Within harmonic transition-state theory on r2SCAN+rVV10//rev-vdW-DF2, the surface reaction CH$_{2}$NH* → CH$_{2}$N* + H* on the Si-terminated IrSi(011) surface (axes b < a < c) (remark: the same calculation in rev-vdW-DF2 missed its lab check on barriers) is found to have a log10(k$_{f}$/s⁻¹) at 200 °C of 3.8, a log10(k$_{f}$/s⁻¹) at 300 °C of 5.7, a log10(k$_{f}$/s⁻¹) at 400 °C of 7.0, a log10 of the site-normalized backward rate constant in s⁻¹ at unit coverages, 300 °C of 6.3 and a log10 of the probability of reaction per surface impingement from the gas at 300 °C of 0.0. NH* dissociation to H* and N* on the Si-terminated CoSi$_{2}$(111) surface was studied in harmonic transition-state theory on rev-vdW-DF2 (remark: this method missed its lab check on barriers), where its log10(k$_{f}$/s⁻¹) at 200 °C equals -3.4, its log10(k$_{f}$/s⁻¹) at 300 °C equals -0.5 and its log10(k$_{f}$/s⁻¹) at 400 °C equals 1.6. Within harmonic transition-state theory on r2SCAN+rVV10//rev-vdW-DF2, Me-amd ligand loss from AlH(Me-amd)* to give AlH* and Me-amd* on IrAl(110) with Al/Ir termination (Me-amd: N,N'-dimethylacetamidinate) (remark: the same calculation in rev-vdW-DF2 missed its lab check on barriers; a bond is so stretched that an adsorbate may be little more than its pieces) is found to have a log10(k$_{f}$/s⁻¹) at 200 °C of -4.3, a log10(k$_{f}$/s⁻¹) at 300 °C of -1.9 and a log10(k$_{f}$/s⁻¹) at 400 °C of -0.2. Within harmonic transition-state theory on RPBE//rev-vdW-DF2, the step with initial state CF* and final state C* + F* on Rh (111) is found to have a log10(k$_{f}$/s⁻¹) at 200 °C of -3.2, a log10(k$_{f}$/s⁻¹) at 300 °C of -0.3, a log10(k$_{f}$/s⁻¹) at 400 °C of 1.7 and a log10 of the site-normalized backward rate constant in s⁻¹ at unit coverages, 300 °C of 4.4. Within harmonic transition-state theory on r2SCAN+rVV10//rev-vdW-DF2, the reaction of AlCl* with H* forming Al* and HCl* on Al/Ni-terminated NiAl(110) (remark: the same calculation in rev-vdW-DF2 missed its lab check on barriers) is found to have a log10 of the site-normalized forward rate constant in s⁻¹ at unit coverages, 200 °C of -13.7, a log10 of the site-normalized forward rate constant in s⁻¹ at unit coverages, 300 °C of -9.0, a log10 of the site-normalized forward rate constant in s⁻¹ at unit coverages, 400 °C of -5.7 and a log10 of the site-normalized backward rate constant in s⁻¹ at unit coverages, 300 °C of 12.5. Within harmonic transition-state theory on r2SCAN+rVV10//rev-vdW-DF2, *Si$_{3}$H$_{8}$ → *SiH$_{3}$SiH$_{2}$ + *SiH$_{3}$ on NiSi(111) (Ni/Si-terminated, Si precoverage 2.6 nm⁻²) (lateral cell area: 1.16 nm²) (remark: the same calculation in rev-vdW-DF2 missed its lab check on clean surfaces' barriers; DFT didn't follow the whole path) is found to have a log10(k$_{f}$/s⁻¹) at 200 °C of 5.4, a log10(k$_{f}$/s⁻¹) at 300 °C of 6.3, a log10(k$_{f}$/s⁻¹) at 400 °C of 7.0, a log10 of the site-normalized backward rate constant in s⁻¹ at unit coverages, 300 °C of -3.4 and a log10 of the probability of reaction per surface impingement from the gas at 300 °C of -6.0. the reaction Ru(CH3)Cp(CO)2* + H* → Ru(CH3)(CO)2* + CpH* on Ru(0001) was studied in harmonic transition-state theory on RPBE//rev-vdW-DF2 (remark: only an estimate, as no saddle converged), where its log10 of the site-normalized forward rate constant in s⁻¹ at unit coverages, 200 °C equals 3.3, its log10 of the site-normalized forward rate constant in s⁻¹ at unit coverages, 300 °C equals 5.2, its log10 of the site-normalized forward rate constant in s⁻¹ at unit coverages, 400 °C equals 6.5 and its log10 of the site-normalized backward rate constant in s⁻¹ at unit coverages, 300 °C equals 2.9. cleavage of bromine from surface-bound SiBr$_{2}$I$_{2}$, with SiBrI$_{2}$ and Br both staying adsorbed, on Mo$_{3}$Si(110) terminated by silicon was studied in harmonic transition-state theory on RPBE//rev-vdW-DF2 (remark: no saddle, and the path may rise further), where its log10(k$_{f}$/s⁻¹) at 200 °C equals 10.6, its log10(k$_{f}$/s⁻¹) at 300 °C equals 11.0, its log10(k$_{f}$/s⁻¹) at 400 °C equals 11.2, its log10 of the site-normalized backward rate constant in s⁻¹ at unit coverages, 300 °C equals 5.7 and its log10 of the probability of reaction per surface impingement from the gas at 300 °C equals -0.6.